Task: estimate the MACE-MPA-0 (machine-learned potential) result for CrMnB2 in P2/c, monoclinic (2 + 2 superlattice).
Answer: volume 8 Å³/atom

Q: What does OFR2 give for FeMn in Pm-3m, cubic?
A: The net magnetic moment is 1.5 μB/atom.

Q: What does optPBE-vdW give for RhSnPb in Cmce (1 + 1 superlattice) (remark: doubtful: it includes the strain energy of another functional's geometry)?
A: The formation energy is -0.2 eV/atom.

Q: What does DFT-LDA give for Ir2FeMnHf4 in P4/mmm, tetragonal (1 + 1 superlattice)?
A: The volume is 16 Å³/atom.